Calculations on Ba2IrH5 (I4mm) (on the lattice of Sr2IrH5) with HSE06 yield a calculated smallest direct gap of 0.796 eV.